trigonal Cr2Fe (P-3m1), external pressure of 2.5 GPa
functional: DFT-r2SCAN
remark: doubtful
lowest optical phonon at the zone centre (negative if imaginary): 189.1 cm⁻¹

monoclinic Al2GaInN3Sb (Pm), at the lattice parameters of InGaAl2N3As
functional: DFT-PBEsol
density of states within about 0.2 eV of the Fermi level: 0.202 states/eV per atom

cubic CaF6MgRb2 (Fm-3m)
functional: DFT (LDA)
formation energy: -3.64 eV/atom

monoclinic I2Se2Zr (C2/m), +2% (001) biaxial strain, out-of-plane dimension fixed
functional: r²SCAN+D3(BJ)
energy relative to the unstrained cell: 5.671 meV/atom
mean in-plane stress, positive in tension: 1.334 GPa

rhombohedral GeSi (R-3m), under biaxial strain of +1.5% in the (0001) plane
functional: DFT-PBEsol
energy relative to the unstrained cell: 5.627 meV/atom
mean in-plane stress, positive in tension: 2.753 GPa

rhombohedral H6MnNa3 (R-3), under biaxial strain of -2.4% in the (11-20) plane
functional: DFT-r2SCAN
remark: without LO-TO splitting
highest zone-center phonon: 1820 cm-1

hexagonal CNNbTa (P-6m2)
functional: WC
density of states within about 0.2 eV of the Fermi level: 0.499 states/eV per atom

trigonal CaO6PbW (P312), at the lattice parameters of SrPbWO6
functional: DFT-PBEsol
remark: without LO-TO splitting
highest zone-center phonon: 728 cm-1